[DFT (PBEsol)] U2CrN3 (space group Immm): D(E) averaged from about 0.2 eV below to about 0.2 eV above EF = 1.249 states/eV per atom, spin polarisation of the electronic states near the Fermi level = 28.47 %, maximum spin magnetic moment on a single atom = 0.755 μ_B